First-principles data

Task: estimate the HSE06+SOC result for electrons in the conduction band of CsAuNH₃ (C2/c).
Answer: thermoelectric power (TEP) at 300 K with doping of 1e+18 per cubic centimetre -524 μV/K, thermoelectric power (TEP) at 300 K with doping of 1e+19 per cubic centimetre -330 μV/K, thermoelectric power (TEP) at 300 K with doping of 1e+20 per cubic centimetre -158 μV/K and thermoelectric power (TEP) at 300 K with doping of 1e+21 per cubic centimetre -30 μV/K